DFT results

vdW-DF2 predicts that RbSbTe2 (No. 160) has a lowest zone-center optical phonon frequency (negative if imaginary) of 46.52 cm⁻¹. HSE06 predicts that Au2AlInS4 (No. 17) has a calculated smallest valence-to-conduction band gap at the same k-point of 1.704 eV. HSE06 predicts that K3MnCl5 (No. 140) (ferromagnetic) (remark: doubtful: it includes the strain energy of another functional's geometry) has a formation energy of -1.92 eV/atom. MS0 gives ZrTi2Se6 (No. 12) a DOS within ~0.2 eV of E_F of 0.083 states/eV per atom. r2SCAN gives LaTiNO2 (No. 51) a cell volume per atom of 12.3 Å3/atom. SCAN+rVV10 gives VBiO3 (No. 221) (cell parameters taken from AlBiO3) a magnetic moment of 0.35 μ_B/atom. r2SCAN predicts that MgPd4Zn2Ga (No. 65) has a cell parameter a of 5.797 Å, a cell length b of 17.46 Å, a c-axis lattice parameter of 6.850 Å, a crystallographic density D_x of 9.346 g/cm³, a mean NN distance of 2.650 Å and a distance from zinc to the closest atom in its first coordination shell of 2.652 Å. vdW-DF gives SnC2N2Se2 (No. 2) (1 GPa) a calculated energy gap of 2.22 eV. r2SCAN gives TiMo4 (No. 12) (under biaxial strain of +2% in the (010) plane) a cell volume per atom of 16.0 Å3/atom. r2SCAN gives Nb5MoCo4 (No. 123) (under biaxial strain of -1% in the (001) plane) a DOS within ~0.2 eV of E_F of 1.106 states/eV per atom, an elastic strain energy of 3.969 meV per atom and an average in-plane stress (tensile positive) of -3.858 GPa. r2SCAN predicts that Ba2SrCu3As3 (No. 155) ([11-20] axis strained by +1%, remaining dimensions unchanged) has a mean NN distance of 2.755 Å, a distance from arsenic to the closest atom in its first coordination shell of 2.448 Å and a distance from arsenic to the furthest atom in its first coordination sphere of 2.511 Å. GW (G0W0 from PBE) gives LaYO3 (No. 156) a calculated energy gap of 5.91 eV. optB88-vdW gives RuPd3Ir2Si3 (Amm2) a DOS within ~0.4 eV of E_F of 0.666 states/eV per atom. PBEsol gives V2MnSn5Si (No. 5) (under biaxial strain of +1.2% in the (001) plane) (remark: doubtful) a magnetic moment of 0.14 μ_B/atom. mTASK gives CsNaBr2 (No. 129) a conduction-band effective mass of 0.43 m_e. PBEsol predicts that Ca4Se3 (No. 166) (under biaxial strain of +1% in the (11-20) plane) has a DOS within ~0.2 eV of E_F of 0.224 states/eV per atom, an elastic strain energy of 1.367 meV per atom and an average in-plane stress (tensile positive) of 0.808 GPa.